Calculations on the (110) facet of GaAlN₂ (P4/mmm, tetragonal) (18.6 Å slab) with PBE0@PBE yield an E_vac − E_VBM of 5.51 eV.
Calculations on the (11-20) surface of In3PAs2 (P3m1) (4.2 Å film) with PBE+D3(BJ) yield an E_vac − E_VBM of 5.07 eV.
With HSE06@PBE, we obtain for a (001) film of hafnium dioxide (thickness ~10 Å, S replacing the outermost O atoms) an E_vac − E_VBM of 7.56 eV.
Calculations on a sheet of HfSn₂S₅Se (Cm, monoclinic) (1 monolayer) with rev-vdW-DF2 (remark: doubtful) yield an E_vac − E_VBM of 6.48 eV.